{"formula": "ordered Mg0.5Cd0.5", "sg": "P4/mmm", "case": "on the lattice of PdCd", "xc": "DFT (PBEsol)", "density of states N(E) averaged over approximately EF ± 0.2 eV [states/eV per atom]": 0.281, "ħω_p (directional average) [eV]": 8.883, "ab-plane unscreened plasma frequency [eV]": 8.544, "ħω_p,c [eV]": 9.525, "ρ0λ averaged over transport directions [10⁻¹⁶ Ω m²]": 8.579, "in-plane ρλ product [10⁻¹⁶ Ω m²]": 9.248}